Computed values

r2SCAN run on ordered In0.4Ga0.6P0.6As0.4 (R3m), +1.5% equibiaxial strain in (11-20) (remark: without LO-TO splitting) finished: highest optical phonon frequency at Γ = 356 cm⁻¹
rigid-ion Morse (force field) run on rutile SnO2 (P42/mnm), -0.75% equibiaxial strain in (100) (remark: without LO-TO splitting) finished: highest optical phonon frequency at Γ = 864 cm⁻¹; vs lab value: unstrained SnO2 (rutile, P42/mnm): highest zone-centre phonon 776 cm⁻¹ (single crystal, B2g, Raman)
PBEsol run on GaAu2Mn (Fm-3m), ε_[110] = +1.2%, uniaxial (remark: without LO-TO splitting) finished: highest optical phonon frequency at Γ = 174 cm⁻¹
PBEsol run on AuCs3I2 (I4/mmm) (remark: without LO-TO splitting) finished: highest optical phonon frequency at Γ = 71 cm⁻¹